We ran r2SCAN ΔSCF on HSE06+D3(BJ) geometries on a Sn atom (bonded to 4 O at 2.21 to 2.29 Å; 1.7 Å into the SnO from the interface) in a stack of SnO(001) with an amorphous Al2O3 overlayer (remark: atoms' shifts narrowly missed their lab check; one small model of the interface) and found that its tin 3d binding energy minus its average over the interior of the SnO is 0.12 eV.
When the V_Sn defect in tetragonal stannous oxide (charge -2, atom: Sn with 4 O at 2.12 to 2.33 Å, 3.5 Å from the defect) is calculated with HSE06 ΔSCF on r2SCAN geometries (remark: such values missed their lab check, which had only other elements), the Sn 3d core-level binding energy shift from the defect-free crystal is -0.64 eV.
We ran r2SCAN ΔSCF on the As_Sn defect in rutile stannic oxide in No. 136 (charge +1, atom: Sn with 6 O at 2.03 to 2.13 Å, 3.2 Å from the defect) (remark: such values missed their lab check, which had only other elements) and found that its Sn 3d core-level binding energy shift from the defect-free crystal is 0.54 eV, its initial-state contribution to the Sn 3d core-level shift relative to the perfect crystal is 0.58 eV and its final-state relaxation contribution to the Sn 3d BE shift from the perfect-lattice value is -0.04 eV.
When the Sn_Hf–F_i pair in monoclinic hafnium dioxide in No. 14 (charge -3, atom: Sn with 7 O at 2.23 to 2.63 Å and 1 F at 2.52 Å, part of the defect) is calculated with HSE06 ΔSCF on r2SCAN geometries (remark: such values missed their lab check, which had only other elements), the Sn 3d core-level binding energy shift relative to substitutional Sn on the Hf site in charge state 0 is -2.37 eV.